Computed values

Within r2SCAN, triclinic Ag8Pt(BC4N4)7(CN)4 (P1, no. 1) (remark: the magnetic order is undecided) is found to have a max. atomic moment of 0.30 Bohr magnetons, a spontaneous magnetization of 0.01 T and a lowest energy among non-FM spin configurations, referenced to FM of 0.0 meV per magnetic atom. Within r²SCAN+rVV10, the monoclinic HoIn15Sb16(043) surface (Cm, no. 8) is found to have a surface energy of 0.51 J/m^2. SrMgFe2Ti2(PO4)6 (R3) was studied in r²SCAN+U, where its net spin moment equals 0.00 Bohr magnetons per atom. Within r²SCAN+rVV10, the (010) surface of S8O (Pca21) is found to have a surface energy of 0.15 J/m^2. Within r²SCAN+rVV10, the rhombohedral CaSnF6(01-12) surface (R-3, no. 148) is found to have a semilocal EA of 3.98 eV and a depth of the valence band maximum below the vacuum level in semilocal DFT of 10.58 eV. Within r2SCAN, the orthorhombic TlBi16Mg7O48(100) surface (Fmmm, no. 69) is found to have a surface energy of 1.03 J/m^2. The (0001) surface of BiInTe2 (R-3m) was studied in r²SCAN+rVV10, where its VBM depth below vacuum equals 4.28 eV. Within r2SCAN, a neutral O vacancy defect (VO) in tetragonal RbCuO (I4/mmm, no. 139) (O-rich chemical potentials) is found to have a defect formation enthalpy ΔH_f of 4.29 eV.